{"compound": "theta-phase CuAl₂, (112)[11̄0] symmetric tilt GB, Si on Al site", "system": "Al-site substitution, d = 2.2 Å from the GB plane, GB area per solute 0.83 nm²", "method": "r²SCAN", "remark": "not checked against measurements", "segregation energy relative to a substitutional site in bulk CuAl₂ (negative = favorable segregation) [eV]": 0.05}